a-InGaZnO4 cooled at a rate of 3 × 10¹² K/s, O atom (of a hydroxyl; neighbours Ga at 1.84 Å (which has 4 O), Zn at 2.02 Å (5 O); H at 0.983 Å; 0.98 Å from the defect) at interstitial H (charge +1; as a hydroxyl; nearest metals Ga at 2.4 Å, Zn at 2.5 Å, In at 2.9 Å, Zn at 3.0 Å and Ga at 3.3 Å) | LAK with a full core hole on r2SCAN geometries (remark: such values missed their lab check; a learned potential made the glass) | shift of the onset of the O K-edge absorption (relative to the same atom without the defect) 2.32 eV | shift of the centroid of the O K-edge absorption (relative to the same atom without the defect) 1.27 eV
amorphous In-Ga oxide (In:Ga = 2:1), O atom (neighbours Ga at 1.92 Å (which has 3 O), In at 2.19 Å (6 O), In at 2.21 Å (5 O), In at 2.42 Å (6 O); 2.7 Å from the defect) at an O vacancy (charge 0; the missing O was bonded to 2 In and 2 Ga; nearest metals Ga at 1.6 Å, Ga at 1.7 Å, In at 2.6 Å, In at 2.8 Å and Ga at 3.4 Å) | r2SCAN with a full core hole (remark: such values missed their lab check; a learned potential made the glass; includes a lasting rearrangement of the glass) | shift of the onset of the O K-edge absorption (relative to the same atom without the defect) -0.52 eV | shift of the centroid of the O K-edge absorption (relative to the same atom without the defect) 0.19 eV
gallium zinc oxide (amorphous, 1 Ga per 2 Zn), O atom (neighbours Ga at 1.85 Å (which has 4 O), Ga at 1.92 Å (4 O), Zn at 1.96 Å (4 O); 2.76 Å from the defect) at an O vacancy (charge 0; the missing O was bonded to 2 Ga and 1 Zn; nearest metals Zn at 1.5 Å, Ga at 1.9 Å, Ga at 2.4 Å, Zn at 3.2 Å and Zn at 3.4 Å) | r2SCAN with a full core hole (remark: such values missed their lab check; a learned potential made the glass) | shift of the onset of the O K-edge absorption (relative to the same atom without the defect) -0.25 eV | shift of the centroid of the O K-edge absorption (relative to the same atom without the defect) -0.18 eV
a-InGaZnO (In:Ga:Zn = 5:1:6), O atom (of a hydroxyl; neighbours In at 2.06 Å (which has 6 O), In at 2.42 Å (5 O); H at 0.983 Å; 0.98 Å from the defect) at interstitial H (charge +1; as a hydroxyl; nearest metals Ga at 2.4 Å, In at 2.6 Å, Zn at 2.9 Å, In at 3.1 Å and In at 3.2 Å) | r2SCAN with half a core hole (remark: such values missed their lab check; a learned potential made the glass) | shift of the onset of the O K-edge absorption (relative to the same atom without the defect) 1.05 eV | shift of the centroid of the O K-edge absorption (relative to the same atom without the defect) 1.08 eV
indium zinc oxide (amorphous, 5 In per 1 Zn), O atom (neighbours In at 2.05 Å (which has 4 O), In at 2.15 Å (5 O), In at 2.25 Å (5 O), In at 2.38 Å (6 O); 2.63 Å from the defect) at an O vacancy (charge +2; the missing O was bonded to 2 In and 2 Zn; nearest metals Zn at 2.3 Å, In at 2.4 Å, In at 2.4 Å, Zn at 2.7 Å and In at 3.8 Å) | LAK with a full core hole on r2SCAN geometries (remark: such values missed their lab check; a learned potential made the glass) | shift of the onset of the O K-edge absorption (relative to the same atom without the defect) -0.49 eV | shift of the centroid of the O K-edge absorption (relative to the same atom without the defect) -0.25 eV
amorphous In-Ga-Zn oxide (In:Ga:Zn = 1:3:6), O atom (neighbours Ga at 1.86 Å (which has 4 O), Ga at 1.89 Å (4 O), In at 2.17 Å (7 O); 3.36 Å from the defect) at an O vacancy (charge +2; the missing O was bonded to 1 Ga and 2 Zn; nearest metals Zn at 2.3 Å, Zn at 2.4 Å, Zn at 2.9 Å, Ga at 3.0 Å and Ga at 3.1 Å) | r2SCAN with half a core hole (remark: such values missed their lab check; a learned potential made the glass; includes a lasting rearrangement of the glass) | shift of the onset of the O K-edge absorption (relative to the same atom without the defect) 0.31 eV | shift of the centroid of the O K-edge absorption (relative to the same atom without the defect) -0.31 eV
amorphous In-Ga oxide (In:Ga = 1:5), O atom (of a hydroxyl; neighbours Ga at 1.96 Å (which has 5 O), In at 2.15 Å (6 O); H at 0.995 Å; 1.0 Å from the defect) at interstitial H (charge +1; as a hydroxyl; nearest metals Ga at 2.4 Å, Ga at 2.5 Å, In at 2.5 Å, Ga at 2.8 Å and Ga at 2.9 Å) | r2SCAN with a full core hole (remark: such values missed their lab check; a learned potential made the glass) | shift of the onset of the O K-edge absorption (relative to the same atom without the defect) 1.76 eV | shift of the centroid of the O K-edge absorption (relative to the same atom without the defect) 0.87 eV
amorphous In-Ga-Zn oxide (In:Ga:Zn = 1:4:1), O atom (neighbours Zn at 1.88 Å (which has 4 O), Ga at 1.88 Å (4 O), Ga at 1.90 Å (5 O); 2.03 Å from the defect) at an O vacancy (charge +2; the missing O was bonded to 1 In, 2 Ga and 1 Zn; nearest metals Ga at 1.9 Å, Zn at 2.2 Å, In at 2.3 Å, Ga at 2.4 Å and Ga at 3.5 Å) | LAK with a full core hole on r2SCAN geometries (remark: such values missed their lab check; a learned potential made the glass; includes a lasting rearrangement of the glass) | shift of the onset of the O K-edge absorption (relative to the same atom without the defect) -0.33 eV | shift of the centroid of the O K-edge absorption (relative to the same atom without the defect) 0.07 eV